Computed values

rhombohedral Hf2S3 in R-3; r2SCAN; Fermi-level density of states g(EF) in the presence of SOC 0.34 per eV per atom; cohesive energy Ec including the spin-orbit interaction 5.89 eV/atom
triclinic K2Na(O2)4 in P-1; r2SCAN; magnitude of CQ(Na) 1.45 MHz; highest NQR transition frequency for Na 0.783 MHz
orthorhombic BiMnAlO5 in Pbam; r²SCAN+U; bulk modulus 186 GPa
TiPt5Sb in P4/mmm; r2SCAN; occupation n_3d per Ti atom 2.7; occupied Ti 3d band centre relative to EF -3.45 eV; occupation n_5d per Pt atom 9.0; occupied Pt 5d band centre relative to EF -3.98 eV; occupation n_5s per Sb atom 1.6; occupied Sb 5s band centre relative to EF -10.69 eV
rhombohedral GeTa3(PO4)6 in R3; r²SCAN shifted to the HSE06 gap; n∞ 2.24; electronic contribution to the dielectric constant 5.01; n(589 nm) 1.62; Δn(λ → ∞) 0.687; refractive-index anisotropy at 589 nm 0.291; E_onset (direct absorption, α = 1/μm) 0.73 eV
Ra2La2MgTi3O12 in R-3m; r2SCAN; electron density-of-states effective mass 3.8 m0; Nc at 300 K 1.9e+20 cm^-3; energy offset of the second conduction band from the first 0.00 eV; effective hole mass 2.1 m0; density of states effective mass of holes 3.3 m0; VB effective density of states at 300 K 1.5e+20 cm^-3
GdS in Fm-3m; r2SCAN; average partial charge on gadolinium by Bader partitioning 1.61 e; average partial charge on sulfur by Bader partitioning -1.61 e
monoclinic Cs2Li2BaI6 in C2/m; r²SCAN+rVV10; E above hull 88 meV/atom; cohesive energy 3.07 eV/atom; density 3.72 g/cm^3; formation energy per atom including spin-orbit coupling -1.627 eV/atom
rhombohedral LuZn3GaO6 in R3m; r2SCAN; E above hull 33 meV/atom; cohesive energy 4.83 eV/atom; density 6.78 g/cm^3
GaBi in P21/m; r²SCAN+rVV10; elastic stiffness constant C46 -0.2 GPa
orthorhombic MgTeO4 in Pnc2; r2SCAN; avg. Bader vol. (Mg) 4.7 Å3; avg. Bader vol. (Te) 8.6 Å3; avg. Bader vol. (O) 13.1 Å3
trigonal BaInGe in P3m1; r2SCAN; nearest-neighbour bond length d(In–Ge) 2.72 Å; nearest-neighbour bond length d(Ba–Ge) 3.45 Å